Simulation summary

Q: What does LC-ωPBE-D3(BJ)/SMD//B3LYP-D4 give for Ge-Te bond breaking by HF(aq) in GeTe modeled as a GeH2(OH)-TeGeH3 cluster (3 added explicit waters, c(etchant) = 1 mol/L, along the associative path) (remark: this method missed its lab check; the change with temperature is unreliable)?
A: The log10 of the Eyring rate per bond in s⁻¹ (80 °C, 1 mol/L of etchant) is 1.4.

Task: estimate the HSE06-D3(BJ)//r2SCAN+rVV10 result for the reaction Al(Me2amd)2* + F* → AlF(Me2amd)2(g) (Me2amd = N,N'-dimethylacetamidinate) at the added Al atom (originally bonded to 5 F) on α-AlF3(01-12) with one added AlF3 unit (1.92 nm² cell) (remark: not checked against measurements; a state may be metastable).
Answer: desorption energy of the etch product 3.49 eV

Task: estimate the DD-r2SCAN result for a pair made of Li incorporated on the Zn sublattice and Si incorporated on the Ga sublattice in ZnGaInO4 (P2/m, No. 10) (ordered cation arrangement, most stable geometry at each charge q) (remark: not checked against measurements).
Answer: lowest principal value of the elastic dipole (positive if it expands the crystal) (charge 0) -9.7 eV, middle principal value of the elastic dipole (positive if it expands the crystal) (charge 0) -5.9 eV and highest principal value of the elastic dipole (positive if it expands the crystal) (charge 0) -3.1 eV

Q: What does a collision-limit estimate on ωB97M-V//PBE0-D3(BJ) give for the gas-phase reaction HfF2 → HfF + F (remark: not checked against measurements; spin-orbit coupling is treated only roughly)?
A: The log10 of an upper bound on the high-pressure rate constant in s⁻¹ (200 °C) is -55.7, the log10 of an upper bound on the high-pressure rate constant in s⁻¹ (300 °C) is -43.2 and the log10 of an upper bound on the high-pressure rate constant in s⁻¹ (400 °C) is -34.4.

Task: estimate the r²SCAN result for an O atom (bonded to 1 In, 1 Ga and 1 Zn; 2.94 Å from the defect) at interstitial H (charge -1; as H on metal; nearest metals Zn at 1.6 Å, In at 2.0 Å, Zn at 3.0 Å, Ga at 3.1 Å and Zn at 3.2 Å) in amorphous In-Ga-Zn-O (In:Ga:Zn = 5:1:6) (remark: such values missed their lab check; a learned potential made the glass; usually not the lowest form at this charge).
Answer: quadrupole coupling C_Q of ¹⁷O 4.82 MHz and field-gradient asymmetry η 0.56

Q: What does r2SCAN+rVV10 give for an F atom (in F4H2NW; bonded to W) of the adsorbed product of the step N-WF5* + NH3 → N-WF4(NH2)* + HF (earlier: WF6 binds at N-H and loses F as HF) on β-Si3N4 (0001) with surface densities of 6.0 nm⁻² for NH2 and 6.0 nm⁻² for NH (surface coverage 0.67 nm⁻²) (remark: the product may have lower forms)?
A: The bond length F-W is 1.94 Å and the height above the adsorbate-free surface's top heavy atom is 3.3 Å.

Task: estimate the DD-r2SCAN result for Ga incorporated on the Mg sublattice in MgO (Fm-3m, No. 225) (lowest formation energy configuration for each q) (remark: not checked against measurements).
Answer: isotropic principal value of the elastic dipole (positive if it expands the crystal) (charge -1, Fermi level at the valence band top) 16.5 eV

Q: What does r²SCAN give for TaSi2 (P6222, No. 180)?
A: The formation energy is -0.45 eV per atom.
In experiments on TaSi2 (P6222), the formation enthalpy is -28 kcal/mol (approximate value).

Q: What does scalar-relativistic LDA give for a two-atom system of uncharged Be and Sr in free space (head-on impact, CM-frame energies, lowest electronic state obtained) (remark: not checked against measurements)?
A: The distance of closest approach (at 1 eV) is 2.283 Å, the distance of closest approach (at 3 eV) is 1.837 Å, the distance of closest approach (at 10 eV) is 1.383 Å, the distance of closest approach (at 30 eV) is 1.079 Å, the distance of closest approach (at 100 eV) is 0.782 Å and the distance of closest approach (at 300 eV) is 0.541 Å.

Task: estimate the HISS result for Tc incorporated on the Hf sublattice in baddeleyite-type HfO2 (total magnetic moment 1 μB for q = -4 and 0 μB for q = -5) (remark: one charge is never the lowest (negative U); this method missed its lab check).
Answer: transition level above valence band (-4/-5) 5.95 eV and transition level below conduction band (-4/-5) 0.63 eV

Task: estimate the r2SCAN+rVV10 result for a Si atom (bonded to 4 Br) of intact adsorbed SiBr4 on clean NiSi(010) (Pnma setting, b the shortest axis) (surface coverage 0.89 nm⁻²) (remark: the thin slab distorts; the surface is metastable, as it has a lower form; at best metastable, as a reacted form is lower).
Answer: shortest bond length Si-Br 2.19 Å, longest bond length Si-Br 2.24 Å and height above the adsorbate-free surface's top heavy atom 3.7 Å

Task: estimate the r²SCAN result for Ba-doped monoclinic Hf0.5Zr0.5O2 (P21/c) with Ba on 3.12% of cation sites and charge-compensating vacancies on 1.56% of O sites (polar-phase (001) in-plane lattice, ε∥ = -1%, this phase in its lowest-energy epitaxial orientation, single quasirandom Zr16Hf15BaO63 supercell) (remark: not checked against measurements).
Answer: shortest edge of the pseudocubic cell 5.004 Å, middle edge of the pseudocubic cell 5.235 Å and longest edge of the pseudocubic cell 5.342 Å

Task: estimate the r²SCAN result for the Σ49 (853)[-111] symmetric tilt grain boundary in diamond-cubic Si (remark: from thin grains and few k-points, so it can be tenths of an eV off; a lower structure may exist; may depend on the cell's size).
Answer: calculated band gap 1.01 eV

Task: estimate the r2SCAN+rVV10 result for Hf on Mo's site beside a vacancy of Te in free-standing monolayer 2H-MoTe2 (remark: not checked against measurements).
Answer: binding energy (positive if they attract) (between neutral defects) 0.28 eV

Q: What does collision theory for hard spheres 5 Å across give for the vapor-phase conversion of TaBr5 and Al(CH3)3 into Ta(CH3)Br4 and Al(CH3)2Br by exchange of ligands (remark: not checked against measurements; no saddle was found, and the real rate may be far lower)?
A: The log10 of an upper bound on the rate constant in cm³ molecule⁻¹ s⁻¹ (100 °C, high-pressure limit) is -9.6, the log10 of an upper bound on the rate constant in cm³ molecule⁻¹ s⁻¹ (200 °C, high-pressure limit) is -9.5, the log10 of an upper bound on the rate constant in cm³ molecule⁻¹ s⁻¹ (300 °C, high-pressure limit) is -9.5 and the log10 of an upper bound on the rate constant in cm³ molecule⁻¹ s⁻¹ (400 °C, high-pressure limit) is -9.4.

Task: estimate the HSE06 result for Rb3Cu8S6 (C2/m) (r2SCAN structure, axes b < c < a).
Answer: product ρλ of resistivity and mean free path (constant mean free path, from the conductivity's mean over directions) 51.0 ×10⁻¹⁶ Ω m²

Task: estimate the transition-state theory on rev-vdW-DF2//r2SCAN+rVV10 result for (1,3-cyclohexadiene)(p-cymene)ruthenium adsorbed on a full inhibitor layer of acetylacetone (enol) (bound by Hacac → C5H7O2* + ½ H2; 2.5 per nm²) on Ru (0001), bare (in-plane cell area 1.57 nm²) (remark: not checked against measurements; with estimated vibrations).
Answer: Arrhenius activation energy of molecular desorption (250 °C) 0.78 eV, log10 of the rate constant of molecular desorption in s⁻¹ (150 °C) 9.6, log10 of the rate constant of molecular desorption in s⁻¹ (250 °C) 11.4 and log10 of the rate constant of molecular desorption in s⁻¹ (350 °C) 12.6

Task: estimate the LAK result for interstitial H in a stack of a-Al2O3 between Mo(110) electrodes, O-enriched by 6.2 per nm² (at interface 1, 1.1 Å away from the last atomic plane of the electrode, 8.9×10¹³ cm⁻²) (remark: one site in one model; only its sign was checked against measurements).
Answer: shift of the electron barrier (positive if the effective work function rises) 0.02 eV

Q: What does ωB97M-V//PBE0-D3(BJ) give for the gas-phase reaction Ga(OMe)3 + NH3 → Ga(NH2)(OMe)2 + MeOH (remark: not checked against measurements)?
A: The reaction enthalpy at 298 K is 12.3 kJ/mol, the Gibbs energy of reaction at 298 K and 1 bar is 7 kJ/mol, the Gibbs energy of reaction at 500 K and 1 bar is 1 kJ/mol and the Gibbs energy of reaction at 700 K and 1 bar is -6 kJ/mol.

Q: What does harmonic transition-state theory on r2SCAN+rVV10//rev-vdW-DF2 give for the reaction AlCl2* + CuI* → AlCl2I* + Cu* on the Al-terminated θ-CuAl2(001) surface (remark: the same calculation in rev-vdW-DF2 missed its lab check on barriers; the surface itself rearranges; the saddle is only one stage's, and another may be higher; DFT didn't follow the whole path)?
A: The log10 of the backward rate constant in s⁻¹ (300 °C, per site at unit coverages) is 7.8.

Q: What does r²SCAN give for an O atom (bonded to 3 In and 1 Ga; 2.81 Å from the defect) at an O vacancy holding one H (charge +1; as H on metal; the missing O was bonded to 1 In and 2 Ga; nearest metals Ga at 1.8 Å, Ga at 2.2 Å, In at 2.3 Å, In at 3.2 Å and Ga at 3.2 Å) in non-crystalline In-Ga oxide of metal composition In:Ga = 3:1 (remark: such values missed their lab check; a learned potential made the glass; the sign means little, as η is near 1)?
A: The quadrupole coupling C_Q of ¹⁷O is 2.30 MHz and the field-gradient asymmetry η is 0.91.

Q: What does r2SCAN+rVV10 give for one Xe atom in amorphous SiO2 (at one cell's bottleneck, in a ring of 9 Si and 9 O atoms, centred 2.21 Å from the nearest atom of the undisturbed glass, closest contact Xe to O 2.81 Å, at the transition state) (remark: a learned potential made the glass)?
A: The Bader charge of Xe is 0.06 e, the largest displacement of an atom of the glass is 0.72 Å and the strain energy of the glass is 1.39 eV.

Task: estimate the r²SCAN result for vanadium (V, which isn't a vacancy) on Zn's site in wurtzite ZnO (P63mc) (charge +3).
Answer: Bader charge of O (mean over 4 atoms 1.7 Å from the defect's centre) -1.11 e, Bader charge of O (one atom 3.2 Å from the defect's centre) -1.27 e and Bader charge of Zn (mean over 11 atoms 3.3 Å from the defect's centre) 1.28 e

Q: What does RPBE//rev-vdW-DF2 give for the surface reaction IrH(PF3)4_ads → IrH(PF3)3_ads + PF3_ads at the Al/Ir-terminated (110) surface of IrAl (remark: a lower path, on which other bonds change too, may exist; the reactant is unbound in this method, so this means little)?
A: The activation barrier from the adsorbed reactant is 1.76 eV.

Q: What does rev-vdW-DF2 give for the CH2CCHCCH2* + O* → CH2CCHCCH* + OH* step on the (111) surface of Mo (remark: this method missed its lab check)?
A: The activation barrier from the separately adsorbed reactants is 1.17 eV.

Task: estimate the r²SCAN result for CoSi2 (Fm-3m, No. 225) (fluorite lattice, stretched by the same strain in all directions in the (111) plane, thickness free to change) (remark: past the first instability in r2SCAN).
Answer: volume change (at 18% biaxial strain) 29.8 %, volume change (at 20% biaxial strain) 33.2 %, volume change (at 22% biaxial strain) 36.5 % and volume change (at 24% biaxial strain) 39.8 %

Task: estimate the r2SCAN + Boltzmann transport with electron-phonon scattering result for ZrCo2Si2 (I4/mmm) (remark: this method missed its lab check on Hall coefficients for a constant mean free path).
Answer: ordinary weak-field Hall coefficient at 295 K (negative if electron-like) (field along a) 1.66 ×10⁻¹⁰ m³/C, ordinary weak-field Hall coefficient at 295 K (negative if electron-like) (field along c) 2.18 ×10⁻¹⁰ m³/C, ordinary weak-field Hall coefficient at 295 K (negative if electron-like) (averaged over directions) 1.83 ×10⁻¹⁰ m³/C and phonon-limited Hall mobility at 295 K (from the means over directions) 15 cm²/(V s)

Q: What does r²SCAN give for a Ga atom (with a share of the trapped electrons; neighbours O at 1.90, 1.94 and 1.97 Å; nearest metal In at 2.75 Å; 1.58 Å from the defect) at an O vacancy (charge 0; the missing O was bonded to 3 In and 1 Ga; nearest metals Ga at 1.6 Å, In at 1.9 Å, In at 2.4 Å, In at 2.4 Å and Ga at 3.5 Å) in amorphous In-Ga-Zn-O (In:Ga:Zn = 2:1:2) (remark: such values missed their lab check; a learned potential made the glass)?
A: The quadrupole coupling C_Q of ⁷¹Ga is -19.4 MHz and the field-gradient asymmetry η is 0.27.

Task: estimate the LAK on r2SCAN geometries result for an O atom (bonded to 4 In; 3.10 Å from the defect) at interstitial H (charge +1; as a hydroxyl; nearest metals Zn at 2.2 Å, In at 2.5 Å, In at 2.5 Å, Zn at 2.7 Å and In at 2.8 Å) in non-crystalline In-Zn oxide of metal composition In:Zn = 5:1 (remark: such values missed their lab check; a learned potential made the glass).
Answer: quadrupole coupling C_Q of ¹⁷O 1.72 MHz

Task: estimate the HSE06 on r2SCAN geometries result for a Ga atom (bonded to 4 O; 3.55 Å from the defect) at an O vacancy holding two H (charge 0; as two H on metals; the missing O was bonded to 1 In and 2 Zn; nearest metals Zn at 2.2 Å, In at 2.2 Å, Zn at 2.4 Å, In at 2.9 Å and Zn at 3.2 Å) in amorphous In-Ga-Zn-O (In:Ga:Zn = 2:1:3) (remark: such values missed their lab check; a learned potential made the glass).
Answer: quadrupole coupling C_Q of ⁷¹Ga 16.3 MHz

Task: estimate the harmonic transition-state theory on rev-vdW-DF2 result for scission of CH2N* into CH2* and N* on the (011) face of PtSi terminated by Si (axes b < a < c) (remark: this method missed its lab check on barriers; the surface itself rearranges; a much lower path may exist).
Answer: log10 of the forward rate constant in s⁻¹ (200 °C) -12.4, log10 of the forward rate constant in s⁻¹ (300 °C) -8.1 and log10 of the forward rate constant in s⁻¹ (400 °C) -5.1

Q: What does vdW-DF2 give for AlMe2(OiPr) adsorbed on bare Rh(111) (coverage 1.01 per nm², reacted: split into AlC4H10O (on Rh) and CH3 (on Rh), 1 Al-C bond opened) (remark: the same calculation in r2SCAN+rVV10 missed its lab check; counts from the monomer, though the vapour can be largely dimers; other products may be lower)?
A: The reactive adsorption energy from the gas (negative if exothermic) is -1.61 eV.